## MFM capacitor at V = 0 (film: Pca21 Hf$_{0.5}$Zr$_{0.5}$O$_{2}$ (001), both electrodes: Mo (110)), 8 cation planes thick, ordered alloy, bcc Mo strained to fit the film, abrupt single-domain model, polarization counted from cubic fluorite, with Nb in place of all the outermost cations and 1/2 O added for each outermost cation at its top interface, polarized away from the top interface
LDA on r2SCAN+rVV10 geometries results
remark: not checked against measurements
out-of-plane E-field in the film (negative if depolarizing): -3.4 MV/cm

## short-circuited Re(0001)/wurtzite GaN(0001)/Re(0001) capacitor, 8 cation planes thick, hcp Re strained to fit the film, abrupt single-domain model
RPBE on r2SCAN+rVV10 geometries results
remark: not checked against measurements; a band edge may be pinned at the Fermi level
out-of-plane E-field in the film (negative if depolarizing): 4.9 MV/cm

## short-circuited Cu(111)/wurtzite Al$_{0.67}$Sc$_{0.33}$N(0001)/Cu(111) capacitor, 8 cation planes thick, ordered alloy with zigzag chains of the rarer cation, fcc Cu strained to fit the film, abrupt single-domain model
RPBE on r2SCAN+rVV10 geometries results
remark: not checked against measurements
out-of-plane E-field in the film (negative if depolarizing): -1.5 MV/cm

## MFM capacitor at 0 V (ferroelectric: tetragonal P4mm BaTiO$_{3}$ (001), both electrodes: Au (001)), 16 cation planes thick, ending in TiO2 below and BaO above, fcc Au strained to fit the film, abrupt single-domain model, polarized toward the top interface
LDA on r2SCAN+rVV10 geometries results
remark: not checked against measurements; sensitive to the k-mesh; a band edge is near the Fermi level in r2SCAN+rVV10, so carriers may spill into the film
out-of-plane E-field in the film (negative if depolarizing): 0.4 MV/cm

## MFM capacitor at V = 0 (film: Pca21 Hf$_{0.5}$Zr$_{0.5}$O$_{2}$ (001), both electrodes: W (110)), 8 cation planes thick, ordered alloy, bcc W strained to fit the film, abrupt single-domain model, polarization counted from cubic fluorite, with 1 O added for each outermost cation at its top interface, polarized away from the top interface
r2SCAN+rVV10 results
remark: not checked against measurements
out-of-plane E-field in the film (negative if depolarizing): -1.2 MV/cm

## a shorted capacitor of wurtzite Al0.67Sc0.33N (0001) between Ti-ended TiN(111) electrodes, 8 cation planes thick, ordered alloy with zigzag chains of the rarer cation, at -2% biaxial strain, rock-salt TiN strained to fit the film, abrupt single-domain model
LDA on r2SCAN+rVV10 geometries results
remark: not checked against measurements; the electrode is strained by up to 7.5%
out-of-plane E-field in the film (negative if depolarizing): 5.9 MV/cm

## MFM capacitor at V = 0 (film: Pca21 Hf$_{0.5}$Zr$_{0.5}$O$_{2}$ (111), both electrodes: Ru (0001)), 6 cation planes thick, ordered alloy, hcp Ru strained to fit the film, abrupt single-domain model, polarization counted from cubic fluorite, with 1/2 H added for each outermost cation at its top interface, polarized toward the top interface
LDA on r2SCAN+rVV10 geometries results
remark: not checked against measurements
out-of-plane E-field in the film (negative if depolarizing): 0.5 MV/cm

## short-circuited Cr(110)/wurtzite AlN(0001)/Cr(110) capacitor, 8 cation planes thick, bcc Cr strained to fit the film, abrupt single-domain model
PBEsol on r2SCAN+rVV10 geometries results
remark: not checked against measurements
out-of-plane E-field in the film (negative if depolarizing): 4.3 MV/cm